Simulation summary

Q: What does rev-vdW-DF2 give for a single Ti adatom on the hydroxylated (0001) surface of α-Al2O3, 15.3 bridging OH groups per square nanometre (incl. any reaction with the surface) (remark: the same calculation in r2SCAN+rVV10 missed its lab check; includes the adatoms' reaction with the surface's H; it reacts with the surface, and a lower structure may well be missing)?
A: The binding energy against the free atom (positive if bound) is 6.68 eV.

Q: What does r2SCAN+rVV10 give for a niobium adatom on tantalum (110) (before reaction with the surface) (remark: this method missed its lab check)?
A: The binding energy against the free atom (positive if bound) is 5.81 eV.

Task: estimate the DFT-PBEsol result for a single Mg adatom on α-cristobalite SiO2(101) with 4.9 F per nm² (unreacted with the surface) (remark: the same calculation in r2SCAN+rVV10 missed its lab check).
Answer: binding energy against the free atom (positive if bound) 0.05 eV

Q: What does DFT-PBEsol give for an isolated Nb adatom on the bare MgO(100) surface (before reaction with the surface) (remark: the same calculation in r2SCAN+rVV10 missed its lab check; the program warned about an electronic state)?
A: The binding energy against the free atom (positive if bound) is 1.74 eV.

Q: What does r2SCAN+rVV10 give for an antimony adatom on silver (111) (before reaction with the surface) (remark: this method missed its lab check)?
A: The binding energy against the free atom (positive if bound) is 2.69 eV.

Task: estimate the r2SCAN+rVV10 result for one Ni adatom on unpassivated Ge(100) with buckled Ge–Ge dimers in a p(2×2) arrangement (incl. any reaction with the surface) (remark: this method missed its lab check; an atom lies within the surface; it reacts with the surface, and a lower structure may well be missing).
Answer: binding energy against the free atom (positive if bound) 4.80 eV